Simulation summary

## Sb₃PS₂Se₄ (Cm, no. 8)
DFT-LDA results
remark: doubtful: the cell and its end members may not have kept one structure
energy of mixing from P2SSe2 and Sb2SSe2 in the C2/m structure: 17.32 meV/atom